compound	space group	system	theory	remark	result
SrLaIr4Ge4	P4/mmm	-	DFT (LDA)	-	DOS within ~0.4 eV of E$_F$ 0.392 states/eV per atom
ScCu2O4	I41/a	-	r2SCAN+D3(BJ)-ATM	-	DOS within ~0.4 eV of E$_F$ 0.254 states/eV per atom; spin polarization around the Fermi energy 89.49 %; largest local magnetic moment (spin contribution) 0.340 μ_B
Mg5In2Ga	C2/m	neutral Ga vacancy, 32-atom cell, from the pure elements	DFT (r2SCAN)	doubtful	E$_f$ 1.53 eV
GeBiTe$_3$	P$\bar{3}$1m	freestanding sheet, 1-layer slab	rVV10	-	cleaving energy 0.37 J/m²
Ca$_2$Cu$_3$Ga	P6$_3$/mmc	-	hybrid DFT (HSE06)	-	calculated E$_{gap}$ 0.00 eV
AcCN2F	P21/m	Sb substituting for C, 1 in 6	DFT (LDA)	doubtful: it includes the strain energy of another functional's geometry	substitution energy E$_{sub}$ 4.72 eV
Ti$_2$Co$_2$Cu	P4/mbm	(100) slab, 10.0 Å thick film	vdW-DF-cx	doubtful: it includes the strain energy of another functional's geometry	surface energy per unit area 2.77 J/m²
NiPo	P6$_3$/mmc	(10$\bar{1}$0) slab, 14.4 Å thick film	DFT (r2SCAN)	-	vacuum work function 4.40 eV
Cu$_2$HgSiSTe$_3$	Cm	antimony at the tellurium position (site 1 of 2), site fraction 1/12	DFT (r2SCAN)	-	substitution energy E$_{sub}$ 0.76 eV
ordered Cd$_{0.5}$Zn$_{0.5}$O	Pna2$_1$	(100) slab, 8.8 Å thick film	r2SCAN+rVV10	-	IP 5.66 eV
Sr$_2$AgCu$_3$Sb$_4$	P$\bar{4}$m2	neutral copper antisite on the antimony site (site 3 of 3), 40 atoms per supercell, pure elements as reference	hybrid DFT (HSE06)	doubtful: it includes the strain energy of another functional's geometry	E$_f$ 1.82 eV
Sr$_4$Zn$_3$SF$_{13}$	P1	well-separated dopants	DFT (PBEsol)	doubtful: the reference from which the result counts may be unsound	pair association energy (negative favors association) -0.847 eV
Mg2Zn3SSe4	Imm2	(010) surface, 8.1 Å film	HISS	-	EA 3.30 eV
NaIBr$_2$	P6$_3$/mmc	-	hybrid DFT (HSE06)	-	calculated lowest direct bandgap 2.347 eV; direction-averaged hole mass m$_h$ (harmonic mean) 1.609 m_0
Mg2MnCl6	C2/m	sheet, 2 layers	PBEsol+DMFT	-	calculated E$_{gap}$ 5.65 eV
Mg$_2$Cd$_3$HgS$_6$	Cm	neutral vacant sulfur site (next to 2 Cd, 1 Hg and 1 Mg), 36 atoms per supercell, pure elements as reference	DFT (r2SCAN)	-	E$_f$ 2.41 eV
HfVO$_4$	I4$_1$md	-	DFT (PBEsol)	-	DOS within ~0.4 eV of E$_F$ 0.362 states/eV per atom; spin polarization around the Fermi energy 94.72 %; largest local magnetic moment (spin contribution) 0.975 μ_B
KLa$_2$TaO$_6$	R3	neutral tantalum antisite on the lanthanum site (site 2 of 2), 30 atoms per supercell	TPSSh	doubtful: the moment doesn't fit the electron count, so bands are partly filled on this k-mesh	calculated max. energy gap near E$_F$ 3.144 eV; calculated HOMO-LUMO gap 0.000 eV; net spin magnetic moment per cell 1 μ_B; largest local magnetic moment (spin contribution) 0.494 μ_B
Sr3NiAl3Ge2	P-62m	Sn substituting for Al, 16.7% Sn	DFT (r2SCAN)	-	unit cell dimension a 7.277 Å; c-axis length 4.520 Å; mean dopant-site bond length (CN = 6) 2.920 Å; ΔV$_{atom}$/V$_{atom}$ 1.805 %
Ti2WAl	Fm-3m	Zr substituting for Ti, 1 in 16	SevenNet-0 (machine-learned potential)	-	substitution energy E$_{sub}$ 0.47 eV
Heusler TiCo$_2$Al	Fm$\bar{3}$m	copper at the titanium position, 25% Cu-doped	DFT (r2SCAN)	-	unit cell dimension a 5.767 Å; mean dopant-site bond length (CN = 8) 2.461 Å
Ag$_2$RhAu	Cmmm	-	DFT (r2SCAN)	-	magnetic moment 0.22 μ_B/atom
Zr3Rh2AuAl3	P-62m	-	WC	-	calculated E$_{gap}$ 0.00 eV
Au$_2$CdSiSe$_4$	Pmn2$_1$	-	hybrid DFT (HSE06)	-	formation energy per atom -0.35 eV per atom
Ca$_3$In$_{12}$Sn	P4/mmm	magnesium at the indium position (site 3 of 5), site fraction 1/24	HISS	-	DOS within ~0.4 eV of E$_F$ 0.395 states/eV per atom
In$_4$GaP$_4$As	I$\bar{4}$m2	(100) slab, 6.2 Å thick film	PBEsol+D3	-	calculated E$_{gap}$ 0.26 eV
Rb2MgHF3	Immm	-	hybrid DFT (HSE06)	-	calculated E$_{gap}$ 5.93 eV
BaPt$_2$Zn$_2$	I4/mmm	(100) slab, 8.6 Å thick film	r2SCAN+SOC	-	vacuum work function 3.42 eV
BaZrSiO$_5$	C2/c	neutral interstitial hydrogen atom, 32 atoms per supercell	r2SCAN+rVV10	-	net spin magnetic moment per cell 1 μ_B
ordered In$_{1.5}$Ga$_{1.5}$S$_4$	Imm2	-	DFT (r2SCAN)	-	unit cell dimension a 7.357 Å; unit-cell parameter b 7.736 Å; c-axis length 10.56 Å
HfZrSn	Pnma	neutral hafnium antisite on the tin site, 24 atoms per supercell, pure elements as reference	hybrid DFT (HSE06)	doubtful: it includes the strain energy of another functional's geometry	E$_f$ 1.72 eV
IrSnTe$_4$	C2/m	(010) slab, 6.1 Å thick film	PET-MAD-S 1.6 (machine-learned potential)	-	surface energy per unit area 0.62 J/m²